Calculated properties

We ran B3LYP-D4/C-PCM with no outer waters on the [TiO(C4H2O4)(H2O)3] species in an aqueous medium (distorted octahedral, singlet, ligand bound by 2 carboxyl O; ligand, in any protonation state: maleate) and found that its titanium–carboxyl oxygen bond length is 1.960 angstrom, its Ti–O_oxo distance is 1.632 angstrom, its d_min(Ti–OH2) is 2.137 angstrom and its greatest titanium–oxygen bond length to an aqua ligand is 2.524 angstrom. When aqueous [TiO(C2F3O2)(OH)(H2O)3] (distorted octahedral, singlet, ligand bound by 1 carboxyl O; ligand, in any protonation state: trifluoroacetate) is calculated with B3LYP-D4/C-PCM with no outer waters, the titanium–carboxyl oxygen bond length is 2.110 angstrom, the Ti–O_oxo distance is 1.645 angstrom, the Ti–O(hydroxo) bond length is 1.868 angstrom, the d_min(Ti–OH2) is 2.130 angstrom and the greatest titanium–oxygen bond length to an aqua ligand is 2.491 angstrom.